First-principles data

* C8H12S4 [P-1], 3 GPa: r2SCAN+D3(BJ) cell volume per atom 9.3 Å³/atom
* barium zirconium lead oxide BaZrPb2O6 [P4mm]: DFT (r2SCAN) calculated lowest direct bandgap 1.653 eV